trigonal Hf$_3$Si$_3$C$_4$Ge$_2$ [P3m1, No. 156] by rev-vdW-DF2 → cell volume per atom 15.6 Å³/atom
KScZr2O6 [Amm2] by r2SCAN → computed lowest direct bandgap 4.167 eV
rhombohedral Ni$_4$AuCuSn$_2$ [R$\bar{3}$m, No. 166], biaxially strained by +1.5% in the (0001) plane by PBEsol → cell volume per atom 13.8 Å³/atom
zincochromite (zinc chromite), biaxially strained by -1.2% in the (001) plane by optB86b-vdW+U (remark: not the ground state) → computed energy band gap 2.80 eV
trigonal Al$_3$As$_2$Sb [P3m1, No. 156] by r2SCAN+D3(BJ) → ΔE$_f$ -0.42 eV/atom
tetragonal Cd$_2$SeTe [P4/nmm, No. 129], Pmn2₁ symmetry before optimization by LDA (remark: doubtful: it includes the strain energy of another functional's geometry) → energy per atom referenced to the P4/nmm structure 0.15 meV per atom
InB3N4 [P3m1] by revPBE+D3(BJ) → computed energy band gap 0.00 eV
MgZnO2 [P3m1], P3m1 order with 17% unlike pairs by PBE → cell volume per atom 12.3 Å³/atom